GGA-PBEsol predicts that Al_{Ge} (site 8 of 9) in rhombohedral Ge9C (R3m) (1-in-36 replacement) has an electronic density of states near the Fermi level (within about 0.4 eV) of 0.122 states/eV per atom.
optB86b-vdW predicts that Au_{Ni} (site 1 of 2) in tetragonal RuPtNi2Al4 (P4/mmm) (1-in-8 replacement) has an electronic density of states near the Fermi level (within about 0.4 eV) of 0.390 states/eV per atom.
rev-vdW-DF2 gives Au_{Mo} in trigonal molybdenum phosphide (P3m1) (1-in-18 replacement) an electronic density of states near the Fermi level (within about 0.4 eV) of 0.396 states/eV per atom.
LDA (VWN) predicts that Ti_{Ta} (6-fold site) in hexagonal Ta3ZnC2 (P63/mmc) (1-in-24 replacement) has an electronic density of states near the Fermi level (within about 0.4 eV) of 0.396 states/eV per atom.